DFT results

[r2SCAN] intermetallic ScCoZn (Imma): volume = 14.6 Å³/atom
[PET-OMAD-S (machine-learned potential)] barium calcium silicide BaCaSi4 (P6/mmm), superlattice period 1 + 1: volume = 22.0 Å³/atom
[HSE06] Li2Nb2FeRuPb2 (P-4m2), superlattice period 1 + 1: volume = 15.3 Å³/atom
[EAM (force field)] intermetallic FeNi2W (P4/mmm): volume = 11.9 Å³/atom